DFT results

AlB2-type B2U, neutral oxygen interstitial, 36-atom supercell, U-rich conditions / rMS-RPBEl (remark: doubtful: it includes the strain energy of another functional's geometry) / formation energy 0.2 eV
Ge4Si9Sn (R3m), neutral germanium-site vacancy (next to 1 Si and 3 Sn), relative to the pure elements, supercell of 42 atoms / DFT-r2SCAN / formation energy 0.7 eV
Hf2S3Te, neutral hafnium-site vacancy (4-fold site) in a sheet, relative to the pure elements, supercell of 36 atoms / r2SCAN+SOC (remark: doubtful: it includes the strain energy of another functional's geometry) / formation energy 6.4 eV
HfN3Zr2 (P-6m2), neutral nitrogen interstitial, relative to the pure elements, supercell of 48 atoms / DFT-PBEsol / formation energy 2.8 eV